GGA-PBEsol gives the band of the scissor of CH2 bonded to two C (one mode per cell) at the reacting site after the step O-H* + SiMe3(NC4H8) → O-SiMe2(NC4H8)* + CH4 on α-cristobalite SiO2(101) with a single-silanol density of 4.9 nm⁻² (1.6 nm² per periodic cell) (remark: not checked against measurements; the product may have lower forms) an IR intensity per cell from the dynamic dipole normal to the surface of 0.1 km/mol.

rev-vdW-DF2 gives the band of the rock of CH3 bonded to N (the highest in wavenumber of 3 such; 3 modes per cell) at the reacting site after the step HfCp(NMe2)3 → Hf(C5H5)(NMe2)2* + NMe2* on clean Si(100)-p(2×2) with buckled dimers (1.2 nm² per periodic cell) (remark: not checked against measurements; the product may have lower forms) an IR intensity per cell from the dynamic dipole normal to the surface of 8.2 km/mol.